First-principles data

r2SCAN+rVV10 predicts that wurtzite-type AlN with magnesium substituted on 16.7% and hafnium on 16.7% of the cation sites ((0001) thin film under -3% biaxial strain, one quasirandom Al32Mg8Hf8N48 supercell) has a mean Z*⊥(N), perpendicular to c of -2.63 e and a mean Z*33 of N (3 ∥ c) of -2.77 e. r2SCAN+rVV10 predicts that wurtzite Al0.83Sc0.17N with Gd on 2.08% of the cation sites (stress-free, one quasi-random Al39Sc8GdN48 cell) has a mean Z*⊥(N), perpendicular to c of -2.66 e and a mean Z*33 of N (3 ∥ c) of -2.82 e.